Computed values

Task: estimate the PBEsol result for Fe2Ta2TiV (#12).
Answer: density of states within about 0.4 eV of the Fermi level 1.099 states/eV per atom, shear modulus (Hill average) 87.93 GPa, Young's modulus (Hill average) 233.7 GPa, energy of mixing from TaVFe and TaTiFe in the Imma structure 10.31 meV/atom, Poisson's ratio (Hill average) 0.329 and longitudinal speed of sound in a polycrystal 5.488 km/s

Q: What does PBEsol give for a neutral Y-on-Pd antisite (13-fold site) in CaYPd8B2 (P-31m) (36-atom cell)?
A: The density of states within about 0.4 eV of the Fermi level is 0.364 states/eV per atom.

Task: estimate the HSEsol result for Sn substituting for In in ScZrIn (P63/mmc) (1 in 12) (remark: doubtful: the cells may differ in a second way, such as a distortion that only some of them made, so their differences needn't come from the stated change).
Answer: density of states within about 0.4 eV of the Fermi level 0.777 states/eV per atom

Q: What does SOGGA11 give for Ag substituting for Cu in MgLaCu2Si2 (C2/m) (1 in 8)?
A: The density of states within about 0.4 eV of the Fermi level is 0.369 states/eV per atom.